Computed values

formula  case  method  remark  calculated mean energy of the majority-spin Ce f level in the gap (above the valence band edge) [eV]  calculated bottom of the majority-spin Ce f level in the gap (above the valence band edge) [eV]  calculated top of the majority-spin Ce f level in the gap (above the valence band edge) [eV]  filling of the majority-spin Ce f level in the gap [%]  share on Ce of the majority-spin Ce f level in the gap [%]
MgZnO2:Ce (space group Pmc2₁) with Ce substituting 6.25% of Zn, [Ce_Zn] = 1.3×10²¹ cm⁻³  ordered alloy, periodic array of neutral dopants, at the undoped r2SCAN lattice, no spin-orbit coupling  HSE06 on r2SCAN geometries  not checked against measurements  2.45  2.45  2.45  100  99